DFT results

Calculations on a free-standing (001) film of 6 cation layers cut from monoclinic (P21/c) HfO2 (2×1 cell, bare, doped with 1 Nb for Hf and 1 N for O per 53 Å² cell, dopants in the middle layers) with one-shot HSE06 on r2SCAN+rVV10 orbitals and geometries (remark: not checked against measurements) yield a solution energy (taking up monoclinic NbON and giving off monoclinic HfO2) of 0.585 eV per Nb.